Simulation summary

Within PBE0-D3(BJ) on r2SCAN+rVV10 geometries, the reaction Si-O + HCl → Si-Cl + H-O of one molecule with one Si-O bond in organosilicate glass (SiCOH) with CH3/Si = 1/3 (Si30C10O55H30 model) (for one representative 1.63 Å Si–O bond, attacked Si coordinated by 3 O and 1 C, leaving O by 2 Si, Si–O–Si angle 144°) (remark: the glass is a bond-switching model) is found to have a calculated electronic gap of the cell at k = 0 before the gas molecule enters of 8.08 eV, a calculated Eg (supercell, Γ, pre-reaction complex) of 7.96 eV and a calculated Eg(Γ) of the product cell of 8.01 eV.
Within r²SCAN, copper substituting for silicon in Ni2Si (dinickel silicide) [Pnma] (remark: not checked against measurements) is found to have a defect formation energy relative to the lowest-energy Cu site at the Ni-rich limit where a native defect becomes spontaneous of 0.00 eV, a defect formation energy relative to the lowest-energy Cu site at the Si-rich limit where a native defect becomes spontaneous of 2.35 eV and a relative formation energy of Cu (most stable site = 0) at chemical potentials midway between the two limits of 0.67 eV.